Calculated properties

TaSe2 (P6_3/mmc, #194), layer: kind 2 of 2 by r²SCAN+rVV10 => computed Eg (1L) 0.30 eV, computed smallest direct gap of the isolated layer 0.38 eV, computed monolayer band gap with spin-orbit coupling 0.16 eV
C10H14CuIS2 (C2/m, #12) by HSE06 => computed Eg (1L) 3.24 eV
MgMn5FeO12 (P1, #1) by r²SCAN+U+rVV10 => computed Eg (1L) 1.21 eV
CrOBr (Pmmn, #59) by r²SCAN+U+rVV10 => computed Eg (1L) 1.68 eV, computed single-layer minimum direct Eg (same spin channel) 1.91 eV
IrWTe4 (Cm) by r²SCAN+rVV10 => computed Eg (1L) 0.56 eV, computed smallest direct gap of the isolated layer 0.74 eV, computed monolayer band gap with spin-orbit coupling 0.52 eV
ZrTeSe4 (P2/m, #10) by HSE06 => computed Eg (1L) 1.43 eV
Pb(PF6)2 (P-4m2, #115) by HSE06 => computed Eg (1L) 8.10 eV
KTcH2F8 (P-1, #2) by HSE06 => computed Eg (1L) 2.36 eV